Crystal & Symmetry & Case & Method & Remark & Result & lab value \\
\hline
(11$\bar{2}$0) Zn$_{2}$PdBa surface & R3m & 6.6-Å-thick slab & r²SCAN+SOC & - & WF 2.86 eV & - \\
Pd$_{3}$MgSr$_{2}$Ge$_{4}$ & C222 & point defect $\mathrm{La_{Sr}}$, site fraction 1/6 & r²SCAN & - & DOS near E$_{F}$ (about ±0.4 eV) 0.453 states/eV per atom & - \\
ordered Hg$_{0.25}$Zn$_{0.75}$Se$_{0.5}$Te$_{0.5}$ & P3m1 & point defect $\mathrm{Mg_{Zn}}$ (next to 4 Se), site fraction 1/12 & LDA & doubtful: it includes the strain energy of another functional's geometry & substitution energy -1.10 eV & - \\
HP2-silicon disulfide & - & point defect $\mathrm{Ge_{Si}}$ (site 1 of 3), site fraction 1/12 & r²SCAN & - & cell parameter a 7.397 Å; b-axis lattice constant 7.538 Å; c 15.08 Å; mean dopant-site bond length (CN = 4) 2.230 Å; volumetric strain based on volume per atom 0.696 % & - \\
(010) Cd$_{5}$MgTe$_{6}$ surface & Cm & 20.6-Å-thick slab & r²SCAN & - & electron affinity 3.94 eV & - \\
HgPbSn$_{4}$Se$_{6}$ & C2/m & - & PET-MAD-S 1.6 (machine-learned potential) & - & maximum phonon frequency at Γ (simulation cell) 141.8 cm⁻¹; ΔE$_{mix}$ vs. C2/m Sn$_{5}$HgSe$_{6}$ and C2/m Pb$_{5}$HgSe$_{6}$ 2.005 meV/atom & - \\
ZrHf$_{2}$S$_{4}$Se$_{2}$ & C2 & nanosheet, 2L & rVV10 & - & ionization potential 6.20 eV & - \\
CaC12 & P6/mmm & - & LDA & doubtful: it includes the strain energy of another functional's geometry & ΔH$_{f}$ -0.04 eV atom⁻¹ & - \\
ordered Si$_{0.5}$Ge$_{0.5}$ & P4$_{1}$22 & - & HISS & - & calculated E$_{gap}$ 1.19 eV & Si0.5Ge0.5 (alloy, amorphous): optical gap = 1.45 eV (film, hydrogenated a-Si,Ge:H, about 50 at.% Ge, glow discharge, Tauc plot) \\
titanium orthosilicate & P2$_{1}$/c & - & rigid-ion Morse (force field) & - & atomic volume 9.4 Å3/atom & - \\
(11$\bar{2}$0) ZnCd$_{2}$S$_{2}$Te surface & P3m1 & 8.3-Å-thick slab & PET-OMAD-S+D3(BJ) (machine-learned potential) & - & surface energy 0.43 J/m² & - \\
WRb$_{2}$F$_{4}$Cl$_{2}$ & C2/m & - & optPBE-vdW & - & DOS near E$_{F}$ (about ±0.2 eV) 1.180 states/eV per atom & - \\
(11$\bar{2}$0) CuNiSrSi surface & R3m & 4.0-Å-thick slab & LDA & doubtful: it includes the strain energy of another functional's geometry & surface energy 1.58 J/m² & - \\
ordered ScTe$_{0.5}$S$_{0.5}$ & R3m & neutral point defect $\mathrm{Vac_{Te}}$, 28-atom supercell, referenced to the pure elements & SevenNet-l3i5 (machine-learned potential) & - & formation energy E$_{f}$ 2.92 eV & - \\
Ti5CuAl4 & P4/mmm & (101) surface, 5.5 Å film & HSE06 & - & WF 3.69 eV & - \\
Zr$_{2}$Al$_{4}$C$_{5}$ & C2/m & point defect $\mathrm{Cu_{Al}}$ (site 2 of 2), site fraction 1/12 & GGA-PBEsol & doubtful: it relaxed to a cell whose proportions differ from the given one's by over 8% & substitution energy 2.84 eV & - \\